Computed values

r2SCAN+rVV10 gives the etch step (*Ge)GeF3 + H2O(g) → *GeH + GeF3(OH)(g) (H2O breaking the last Ge-Ge back bond; once the site has reacted with 2 HF) on H-terminated Ge(100)-(2×1) (one H per dimer atom) (simulation cell of 1.28 nm²) (remark: its k-points omit Γ, so the gap may be too wide; may include the relief of strain in an etched pit) a highest occupied level of the slab (after the step, with any gaseous product gone, relative to vacuum) of -4.94 eV and a lowest unoccupied level of the slab (after the step, with any gaseous product gone, relative to vacuum) of -3.44 eV.
r2SCAN+rVV10 predicts that the etch step (*Si)3Si(CH3) + HF(g) → (*Si)3SiF + CH4(g) (HF replacing CH3) on Si(111), with one CH3 on each top Si atom (1.15 nm² cell) (remark: its k-points omit Γ, so the gap may be too wide) has a highest occupied level of the slab (before the step, relative to vacuum) of -4.10 eV, a lowest unoccupied level of the slab (before the step, relative to vacuum) of -2.71 eV and a highest occupied level of the slab (after the step, with any gaseous product gone, relative to vacuum) of -4.30 eV.
r2SCAN+rVV10 predicts that a full inhibitor layer of 1,3-dimethylimidazol-2-ylidene (bound by IMe + H* → C5H9N2*) on methyl-functionalized amorphous SiO2 (model of SiOCH) with 2.8 Si-CH3/nm² and 1.4 OH/nm² (1.45 nm² supercell, coverage of 0.7 molecules/nm²) (remark: one more molecule would fit; one patch of a glass that a learned potential made; the slab may have a lower form; this layer may not form) has a highest occupied level of the slab (relative to vacuum) of -6.06 eV and a lowest unoccupied level of the slab (relative to vacuum) of -1.47 eV.
r2SCAN+rVV10 gives an inhibitor layer of CF3COOH (bound by CF3COOH + NH2* → C2O2F3* + NH3) on amorphous Si3N4 surface with 4.3 NH2 nm⁻² and 4.3 NH nm⁻² (1.16 nm² supercell, coverage of 0.9 molecules/nm²) (remark: one patch of a glass that a learned potential made; the slab has a lower form) a highest occupied level of the slab (relative to vacuum) of -5.11 eV and a lowest unoccupied level of the slab (relative to vacuum) of -1.90 eV.
r2SCAN+rVV10 predicts that a full inhibitor layer of butanethiol (bound by BuSH + NH2* → C4H9S* + NH3) on amino-functionalized HfO2(001) (monoclinic phase, μ-NH2 coverage 3.8/nm², μ-OH coverage 3.8/nm²) (1.06 nm² supercell, coverage of 3.8 molecules/nm²) (remark: the slab has a lower form) has a highest occupied level of the slab (relative to vacuum) of -6.04 eV and a lowest unoccupied level of the slab (relative to vacuum) of -2.59 eV.